the tetragonal Ta2Ru3IrAl2 (110) surface in P4mm, no. 99 (slab thickness = 8.7 Å) was studied in PET-OMAD-S (machine-learned potential), where its surface energy γ equals 2.28 J m-2.

the scheelite-type BaMoO4 (001) surface (slab thickness = 12.6 Å) was studied in DFT-PBEsol, where its surface energy γ equals 0.38 J m-2.

Within DFT (LDA), the hexagonal YAu2In (10-10) surface in P63/mmc, no. 194 (slab thickness = 12.2 Å) (remark: doubtful: it includes the strain energy of another functional's geometry) is found to have a surface energy γ of 1.71 J m-2.

the monoclinic CaLaCuTe3 (010) surface in P21/m, no. 11 (slab thickness = 8.6 Å) was studied in DFT-PBEsol, where its surface energy γ equals 0.59 J m-2.

the monoclinic NiSn6Bi (110) surface in C2/m, no. 12 (slab thickness = 10.3 Å) was studied in HISS (remark: doubtful: it includes the strain energy of another functional's geometry), where its surface energy γ equals 0.55 J m-2.

Within PET-OMat-S (machine-learned potential), the (11-20) surface of Mg4Pt2PdAg in R-3m (6.7 Å film) is found to have a surface energy γ of 1.00 J m-2.

The (001) surface of Ti5Ru6Sb in Immm (6.5 Å film) was studied in DFT-PBEsol, where its surface energy γ equals 2.99 J m-2.

the monoclinic In2Au2Sn (010) surface in P21/m, no. 11 (slab thickness = 4.7 Å) was studied in DFT (r2SCAN), where its surface energy γ equals 0.65 J m-2.

Within hybrid DFT (HSE06), the (010) surface of Hf3Rh2PdGaAl2 in Amm2 (18.6 Å film) (remark: doubtful: it includes the strain energy of another functional's geometry) is found to have a surface energy γ of 2.39 J m-2.

Within hybrid DFT (HSE06), the MgZn2-type ScTc2 (10-10) surface (slab thickness = 9.0 Å) (remark: doubtful: it includes the strain energy of another functional's geometry) is found to have a surface energy γ of 2.25 J m-2.

Within MACE-MPA-0 (machine-learned potential), the (110) surface of V4Ru3Co in P4/mmm (6.3 Å film) is found to have a surface energy γ of 2.01 J m-2.

Within MACE-MPA-0 (machine-learned potential), the trigonal Ni2AuInSb (11-20) surface in P3m1, no. 156 (slab thickness = 4.2 Å) is found to have a surface energy γ of 0.76 J m-2.

The (100) surface of La3IrPt2 in C2/m (13.7 Å film) was studied in PET-MAD-S 1.6 (machine-learned potential), where its surface energy γ equals 1.07 J m-2.

the tetragonal CoNi2Ga3 (101) surface in P4/mmm, no. 123 (slab thickness = 10.7 Å) was studied in optPBE-vdW (remark: doubtful: it includes the strain energy of another functional's geometry), where its surface energy γ equals 1.56 J m-2.

the tetragonal NbCuAl (100) surface in I4mm, no. 107 (slab thickness = 5.7 Å) was studied in BEEF-vdW (remark: doubtful: it includes the strain energy of another functional's geometry), where its surface energy γ equals 2.14 J m-2.

the monoclinic Pb5S2SeTe2 (010) surface in C2/m, no. 12 (slab thickness = 8.7 Å) was studied in r2SCAN+SOC (remark: doubtful: it includes the strain energy of another functional's geometry), where its surface energy γ equals 0.22 J m-2.